Simulation summary

Task: estimate the r²SCAN+rVV10 result for the band of the symmetric Si-C stretch of CH3 bonded to Si (one mode per cell) at the reacting site after the step Hf-O-H* + SiMe3(NMe2) → Hf-O-SiMe3* + HNMe2 (earlier: HfCl4 binds at O-H and loses Cl as HCl, then H2O replaces the grafted group's Cl with OH, releasing HCl (three times)) on α-cristobalite SiO2(101) with 4.9 single silanols per nm² (1.6 nm² cell) (remark: not checked against measurements; the product may have lower forms).
Answer: IR intensity per cell with the field normal to the surface 2.7 km/mol

Q: What does r²SCAN + harmonic transition-state theory give for migration of the carbon interstitial in cubic WN [Pm-3m, No. 221] (migrating carbon ejects and replaces a lattice nitrogen atom, exposed to CH4 and H2 at 1 bar each, for a hypothetical dilute solution that forms no compound) (remark: not checked against measurements; a lower path may have been missed; reaching this path from the most stable site may cost more)?
A: The log₁₀[Φ/(atoms m⁻¹ s⁻¹)] at 100 °C is -63.8 and the log₁₀[Φ/(atoms m⁻¹ s⁻¹)] at 400 °C is -22.8.

Task: estimate the r²SCAN on HSE06 geometries result for a substitutional antimony dopant in diamond (C) (charge 0, spin 1/2, about C3v symmetry, nucleus: C with 4 C at 1.54 to 1.55 Å, 6.13 Å from the atom with the most spin) (remark: the cell is far too small for this state).
Answer: local spin population from Voronoi analysis 0.007 electrons

Q: What does r²SCAN + T-matrix and Boltzmann transport give for a boron substitutional on indium in bixbyite In2O3 [Ia-3, No. 206] (1×10²⁰ cm⁻³ of B_In defects with charge +2, C2 host site, relaxed off-site configuration, phonon scattering by free carriers ignored) (remark: this method missed its lab check on dopants that give free carriers; the defect's scattering is probably a little low)?
A: The κL (300 K, defect IFC perturbation only) is 9.41 W m-1 K-1.

Task: estimate the r2SCAN meta-GGA result for vacancy-mediated migration of osmium in cubic IrAl [Pm-3m, No. 221] (occupying the Ir lattice site, associated with a missing Ir atom).
Answer: net Bader charge of the Os atom in the transition state -1.72 e, magnetic moment of Os at the transition state 0 μ_B, defect relaxation volume in the saddle-point configuration 2.0 Å3, minimum Os-Al distance at the transition state 2.33 Å and minimum Os-Ir distance at the transition state 2.60 Å

Q: What does harmonic transition-state theory on rev-vdW-DF2 give for SiH3CH3* → CH3* + SiH3* on Si-terminated CoSi2(111) with 6.3 CH2CHCH2 nm⁻² preadsorbed (surface cell area 1.12 nm²) (remark: this method missed its lab check on clean surfaces' barriers; the surface itself rearranges; the layer rearranges into a higher form than its reference, and a lower one may exist; the barrier may be too high, as the path starts above the reactants' lowest state; a structure isn't fully relaxed; the search may have missed a lower arrangement of the layer; the barrier may be too low, as DFT didn't follow the whole path)?
A: The common logarithm of the rate constant of the back reaction in s⁻¹ per site, at 300 °C and unit coverages is -5.4.

Task: estimate the r²SCAN+rVV10 result for N2H4 adsorbed on fluorinated rutile TiO2(110), with 5.2 terminal F and 5.2 bridging F per nm² (coverage 0.87 per nm², intact) (remark: the surface is metastable, as it has a lower form).
Answer: net charge of the adsorbed species by Bader partitioning 0.36 e and shift in the local vacuum level above the surface upon adsorption -0.75 eV

Q: What does r2SCAN meta-GGA give for vacancy-mediated migration of zinc in tetragonal Ti2N [P42/mnm, No. 136] (occupying the Ti lattice site, associated with a missing Ti atom) (remark: this method missed its lab check)?
A: The Ea for diffusion at constant cv is 1.96 eV.

Q: What does HISS give for interstitial oxygen in orthorhombic HfO2 [Pca21, No. 29] (total magnetic moment 1 μB for q = -1 and 0 μB for q = -2) (remark: one charge is never the lowest (negative U); such barriers missed their lab check, and real ones can be far lower)?
A: The classical electron-capture energy barrier from the crossing of the configuration-coordinate curves, initial charge -1 is 0.77 eV, the Marcus barrier for electron capture in charge state -1 is 1.06 eV and the Marcus hole-capture barrier, q = -2 is 0.03 eV.

Q: What does CCSD(T)//ωB97X-D3(BJ) give for the gas-phase ion-pair formation e⁻ + Co(allyl)(CO)2 → Co(CO)2⁺ + allyl⁻ + e⁻ (remark: not checked against measurements; some of this molecule's thresholds have a large triples correction)?
A: The thermochemical threshold at 0 K is 9.76 eV.

Task: estimate the r²SCAN+rVV10 result for the reaction Sn* + 4 F* + 3 Hacnac(g) → Sn vacancy + SnF(acnac)3(g) + 3 HF(g) (acnac = 4-iminopent-2-en-2-olate) at a top Sn atom (originally bonded to 5 O and 1 F) on fluorinated rutile SnO2(110), with 9.3 F per nm² (1.29 nm² cell) (remark: this method missed its lab check on which materials etch; sensitive to the slab's thickness).
Answer: overall ΔE per removed atom 5.71 eV

Q: What does RPBE ΔSCF on r²SCAN+rVV10 geometries give for an F atom (bonded to Ta of the surface; F-surface Ta 1.88 Å) of reacted hexafluorobutadiene (split into C4F2 (on N and Ta) and 4 × F (on Ta)) on clean c-TaN(100) with a distorted structure (adsorbate coverage of 0.65 per nm²) (remark: not checked against measurements; the thin slab distorts; the surface is metastable, as it has a lower form; the slab is probably too thin, so it may be 0.4 eV off; other products may be lower)?
A: The ΔEB(F 1s) + Φ(adsorbate-free surface), relative to gaseous C4F6 F bonded to C at 1.31 Å is -6.78 eV.